Simulation summary

A Zn atom (bonded to 4 O; to 5 O without the defect; 1.91 Å from the defect) at an O vacancy (charge +2; the missing O was bonded to 1 In, 1 Ga and 2 Zn; nearest metals Zn at 1.9 Å, Ga at 2.1 Å, Zn at 2.5 Å, In at 3.0 Å and Ga at 3.1 Å) in amorphous InGaZnO₄ was studied in r²SCAN (remark: such values missed their lab check; a learned potential made the glass), where its ⁶⁷Zn NQCC (C_Q) equals 30.6 MHz and its quadrupolar asymmetry equals 0.16.